Simulation summary

| compound | system | method | remark | result |
|---|---|---|---|---|
| amorphous oxide of Ga and Zn in the atomic ratio 5:1 | O atom (bonded to 2 Ga and 1 Zn; 2.88 Å from the defect) (the lower in coupling of 2 such) at an O vacancy with one H 4.0 Å away (charge +1; as H on metal; the missing O was bonded to 3 Ga; the metals nearest to the vacant site are Ga at 1.7 Å, Ga at 2.1 Å, Ga at 2.4 Å, Ga at 3.0 Å and Ga at 3.4 Å) | LAK on r²SCAN geometries | such values missed their lab check; a learned potential made the glass; includes a lasting rearrangement of the glass; the sign means little, as η is near 1 | quadrupole coupling C_Q of ¹⁷O -3.97 MHz |
| amorphous InGaZnO_x (In/Ga/Zn molar ratio 4/1/1) | O atom (bonded to 3 In; to 4 In without the defect; 2.81 Å from the defect) at interstitial H (charge -1; as a hydroxyl; nearest metals Ga at 2.4 Å, In at 2.7 Å, In at 2.7 Å, In at 2.9 Å and In at 3.1 Å) | HSE06 on r²SCAN geometries | such values missed their lab check; a learned potential made the glass; metals trap two of the electrons, and in HSE06 such forms are almost never as stable as charge +1; includes a lasting rearrangement of the glass | quadrupole coupling C_Q of ¹⁷O -2.80 MHz |
| amorphous Ga-Zn oxide (Ga:Zn = 1:2) | O atom (bonded to 4 Zn; 3.95 Å from the defect) at interstitial H (charge +1; as a hydroxyl; nearest metals Zn at 2.4 Å, Zn at 2.4 Å, Zn at 2.4 Å, Ga at 2.6 Å and Zn at 2.8 Å) | HSE06 on r²SCAN geometries | such values missed their lab check; a learned potential made the glass; includes a lasting rearrangement of the glass | quadrupole coupling C_Q of ¹⁷O 1.86 MHz |
| amorphous oxide of In and Zn in the atomic ratio 2:1 | O atom (bonded to 2 In and 2 Zn; to 1 In and 2 Zn without the defect; 3.04 Å from the defect) at interstitial H (charge -1; as a hydroxyl; nearest metals Zn at 2.5 Å, In at 2.6 Å, In at 2.6 Å, Zn at 2.7 Å and In at 2.9 Å) | r2SCAN | such values missed their lab check; a learned potential made the glass; it may ionize in a larger cell; metals trap two of the electrons, and in HSE06 such forms are almost never as stable as charge +1; includes a lasting rearrangement of the glass | quadrupole coupling C_Q of ¹⁷O 1.92 MHz; field-gradient asymmetry η 0.35 |
| amorphous Ga-Zn oxide (Ga:Zn = 2:1) | O atom (bonded to 3 Ga; 3.18 Å from the defect) at an O vacancy (charge 0; the missing O was bonded to 2 Ga and 1 Zn; nearest metals Ga at 1.5 Å, Ga at 1.5 Å, Zn at 2.3 Å, Ga at 2.9 Å and Ga at 3.3 Å) | r2SCAN | such values missed their lab check; a learned potential made the glass | quadrupole coupling C_Q of ¹⁷O 4.92 MHz; field-gradient asymmetry η 0.58 |
| amorphous InGaZnO_x (In/Ga/Zn molar ratio 5/1/3) | O atom (bonded to 2 In and 2 Zn; 3.40 Å from the defect) at interstitial H (charge -1; as a hydroxyl; nearest metals Zn at 2.3 Å, Zn at 2.4 Å, In at 2.5 Å, Zn at 2.7 Å and Ga at 2.8 Å) | HSE06 on r²SCAN geometries | such values missed their lab check; a learned potential made the glass; the structure isn't a minimum in HSE06; it may ionize in a larger cell; metals trap two of the electrons, and in HSE06 such forms are almost never as stable as charge +1; includes a lasting rearrangement of the glass | quadrupole coupling C_Q of ¹⁷O 2.68 MHz |
| amorphous-phase In2O3 | O atom (bonded to 3 In; 3.24 Å from the defect) at an O vacancy (charge +2; the missing O was bonded to 4 In; nearest metals In at 2.5 Å, In at 2.5 Å, In at 2.5 Å, In at 2.7 Å and In at 3.5 Å) | r2SCAN | such values missed their lab check; a learned potential made the glass | quadrupole coupling C_Q of ¹⁷O 5.22 MHz; field-gradient asymmetry η 0.77 |
| amorphous InGaZnO_x (In/Ga/Zn molar ratio 5/1/6) | O atom (bonded to 2 In and 1 Zn; 3.06 Å from the defect) at an O vacancy holding two H (charge +2; as one H on metal and a hydroxyl; the missing O was bonded to 2 In and 1 Ga; nearest metals Ga at 1.8 Å, In at 2.3 Å, In at 2.4 Å, Zn at 3.4 Å and Zn at 3.7 Å) | HSE06 on r²SCAN geometries | such values missed their lab check; a learned potential made the glass | quadrupole coupling C_Q of ¹⁷O 6.62 MHz |
| amorphous InGaZnO_x (In/Ga/Zn molar ratio 3/2/1) | O atom (bonded to 3 Ga at 1.84 to 1.88 Å), quenched sample no. 6, free of defects | HSE06 on r²SCAN geometries | such values missed their lab check; a learned potential made the glass | quadrupole coupling C_Q of ¹⁷O 6.41 MHz |
| amorphous oxide of Ga and Zn in the atomic ratio 1:1 | O atom (bonded to 2 Ga and 1 Zn; 2.89 Å from the defect) at an O vacancy holding one H (charge +1; as H on metal; the missing O was bonded to 2 Ga and 1 Zn; nearest metals Ga at 1.8 Å, Zn at 2.1 Å, Ga at 2.8 Å, Zn at 2.9 Å and Ga at 3.2 Å) | LAK on r²SCAN geometries | such values missed their lab check; a learned potential made the glass | quadrupole coupling C_Q of ¹⁷O 4.75 MHz |
| amorphous InGaZnO_x (In/Ga/Zn molar ratio 3/1/2) | O atom (bonded to 3 In and 1 Zn; 3.83 Å from the defect) at an O vacancy holding one H (charge -1; as H on metal; the missing O was bonded to 1 In and 2 Zn; nearest metals Zn at 1.8 Å, Zn at 2.0 Å, In at 2.1 Å, In at 3.3 Å and Ga at 3.4 Å) | r2SCAN | such values missed their lab check; a learned potential made the glass; it may ionize in a larger cell; metals trap two of the electrons, and in HSE06 such forms are almost never as stable as charge +1 | quadrupole coupling C_Q of ¹⁷O -2.61 MHz; field-gradient asymmetry η 0.55 |
| a-InGaZnO4 obtained at a quenching rate of 3 K ps⁻¹ | O atom (bonded to 1 In, 1 Ga and 2 Zn at 1.80 to 2.16 Å), quenched sample no. 6, free of defects | HSE06 on r²SCAN geometries | such values missed their lab check; a learned potential made the glass | quadrupole coupling C_Q of ¹⁷O -2.40 MHz |
| amorphous oxide of In and Ga in the atomic ratio 2:1 | O atom (bonded to 2 In and 1 Ga; 2.72 Å from the defect) at an O vacancy (charge +2; the missing O was bonded to 2 In and 2 Ga; nearest metals In at 1.8 Å, Ga at 2.1 Å, In at 2.2 Å, Ga at 2.6 Å and Ga at 3.4 Å) | r2SCAN | such values missed their lab check; a learned potential made the glass; includes a lasting rearrangement of the glass | quadrupole coupling C_Q of ¹⁷O 4.35 MHz; field-gradient asymmetry η 0.14 |
| amorphous InGaZnO_x (In/Ga/Zn molar ratio 3/1/1) | O atom (bonded to 3 In and 1 Zn; 3.78 Å from the defect) at interstitial H (charge +1; as a hydroxyl; nearest metals In at 2.6 Å, Ga at 2.7 Å, In at 2.7 Å, In at 2.9 Å and In at 3.0 Å) | LAK on r²SCAN geometries | such values missed their lab check; a learned potential made the glass | quadrupole coupling C_Q of ¹⁷O 2.25 MHz |
| amorphous InGaZnO_x (In/Ga/Zn molar ratio 2/3/1) | O atom (bonded to 2 In, 1 Ga and 1 Zn; 3.91 Å from the defect) at an O vacancy (charge +2; the missing O was bonded to 1 In and 2 Ga; nearest metals Ga at 1.9 Å, In at 2.0 Å, Ga at 2.2 Å, In at 2.9 Å and Ga at 3.6 Å) | LAK on r²SCAN geometries | such values missed their lab check; a learned potential made the glass; includes a lasting rearrangement of the glass | quadrupole coupling C_Q of ¹⁷O 3.01 MHz |
| amorphous InGaZnO_x (In/Ga/Zn molar ratio 1/2/1) | O atom (bonded to 2 Ga and 1 Zn; 3.87 Å from the defect) at an O vacancy with one H 3.5 Å away (charge -1; as H on metal; the missing O was bonded to 1 In and 2 Ga; the metals nearest to the vacant site are In at 1.5 Å, Ga at 1.7 Å, In at 2.6 Å, Ga at 2.9 Å and Ga at 3.2 Å) | r2SCAN | such values missed their lab check; a learned potential made the glass; metals trap two of the electrons, and in HSE06 such forms are almost never as stable as charge +1 | quadrupole coupling C_Q of ¹⁷O 5.33 MHz; field-gradient asymmetry η 0.68 |
| amorphous oxide of In and Ga in the atomic ratio 3:1 | O atom (bonded to 3 In and 1 Ga; 3.47 Å from the defect) at an O vacancy holding two H (charge +2; as one H on metal and a hydroxyl; the missing O was bonded to 4 In; nearest metals In at 2.2 Å, In at 2.2 Å, In at 2.2 Å, In at 2.7 Å and In at 3.8 Å) | HSE06 on r²SCAN geometries | such values missed their lab check; a learned potential made the glass | quadrupole coupling C_Q of ¹⁷O -1.86 MHz |
| amorphous InGaZnO_x (In/Ga/Zn molar ratio 2/1/1) | O atom (bonded to 2 In and 1 Ga; 2.88 Å from the defect) at an O vacancy holding one H (charge -1; as H on metal; the missing O was bonded to 1 In, 1 Ga and 1 Zn; nearest metals Ga at 1.5 Å, In at 1.9 Å, Zn at 2.4 Å, Ga at 3.4 Å and Ga at 3.6 Å) | LAK on r²SCAN geometries | such values missed their lab check; a learned potential made the glass; it may ionize in a larger cell; metals trap two of the electrons, and in HSE06 such forms are almost never as stable as charge +1 | quadrupole coupling C_Q of ¹⁷O 4.47 MHz |
| amorphous oxide of In and Zn in the atomic ratio 1:2 | O atom (bonded to 1 In and 3 Zn; 2.82 Å from the defect) at an O vacancy holding one H (charge +1; as H on metal; the missing O was bonded to 2 In and 1 Zn; nearest metals Zn at 1.8 Å, In at 2.0 Å, In at 2.3 Å, In at 3.2 Å and Zn at 3.5 Å) | r2SCAN | such values missed their lab check; a learned potential made the glass | quadrupole coupling C_Q of ¹⁷O -1.25 MHz; field-gradient asymmetry η 0.64 |
| amorphous oxide of In and Zn in the atomic ratio 5:1 | O atom (bonded to 3 In and 1 Zn at 2.00 to 2.42 Å), quenched sample no. 7, free of defects | HSE06 on r²SCAN geometries | such values missed their lab check; a learned potential made the glass | quadrupole coupling C_Q of ¹⁷O -3.71 MHz |
| amorphous InGaZnO_x (In/Ga/Zn molar ratio 1/4/1) | O atom (bonded to 1 In and 2 Ga; 3.43 Å from the defect) at an O vacancy holding one H (charge -1; as H on metal; the missing O was bonded to 1 In, 1 Ga and 2 Zn; nearest metals Zn at 1.9 Å, Zn at 2.0 Å, Ga at 2.2 Å, In at 2.2 Å and Ga at 3.4 Å) | HSE06 on r²SCAN geometries | such values missed their lab check; a learned potential made the glass; metals trap two of the electrons, and in HSE06 such forms are almost never as stable as charge +1; includes a lasting rearrangement of the glass | quadrupole coupling C_Q of ¹⁷O 5.36 MHz |
| amorphous oxide of In and Ga in the atomic ratio 1:5 | O atom (bonded to 3 Ga; 3.11 Å from the defect) at interstitial H (charge -1; as a hydroxyl; nearest metals Ga at 2.3 Å, Ga at 2.6 Å, In at 2.7 Å, Ga at 2.8 Å and Ga at 3.1 Å) | LAK on r²SCAN geometries | such values missed their lab check; a learned potential made the glass; metals trap two of the electrons, and in HSE06 such forms are almost never as stable as charge +1 | quadrupole coupling C_Q of ¹⁷O -5.28 MHz |
| amorphous-phase Ga2O3 | O atom (bonded to 3 Ga; 2.83 Å from the defect) at an O vacancy (charge +2; the missing O was bonded to 3 Ga; nearest metals Ga at 2.2 Å, Ga at 2.5 Å, Ga at 2.5 Å, Ga at 3.0 Å and Ga at 3.6 Å) | r2SCAN | such values missed their lab check; a learned potential made the glass | quadrupole coupling C_Q of ¹⁷O 4.91 MHz; field-gradient asymmetry η 0.75 |
| amorphous oxide of In and Ga in the atomic ratio 1:2 | O atom (bonded to 1 In and 2 Ga; 2.82 Å from the defect) at interstitial H (charge -1; as a hydroxyl; nearest metals Ga at 2.5 Å, Ga at 2.5 Å, Ga at 2.5 Å, Ga at 2.6 Å and In at 2.8 Å) | HSE06 on r²SCAN geometries | such values missed their lab check; a learned potential made the glass; metals trap two of the electrons, and in HSE06 such forms are almost never as stable as charge +1; includes a lasting rearrangement of the glass | quadrupole coupling C_Q of ¹⁷O 2.87 MHz |